DFT results

Task: estimate the DFT (r2SCAN) result for tetragonal Zn-Ga compound ZnGa4 (space group No. 114).
Answer: E_f 0.14 eV/atom

Task: estimate the DFT (r2SCAN) result for KLi2Bi3S6 (space group C2/m).
Answer: dNN(Li–S) 2.56 Å, dNN(Bi–S) 2.62 Å and dNN(K–S) 3.03 Å

Q: What does DFT (r2SCAN) give for Ti2MnNiIr2Ga2 (space group P-4m2)?
A: The ρλ along the worst axis is 47.0 ×10⁻¹⁶ Ω m² and the spin polarization of the current is 23 %.

Q: What does DFT (r2SCAN) give for monoclinic K2NaNpF6 (potassium sodium neptunium fluoride) (space group No. 14)?
A: The dNN(Na–F) is 2.30 Å, the dNN(Np–F) is 2.30 Å and the dNN(K–F) is 2.63 Å.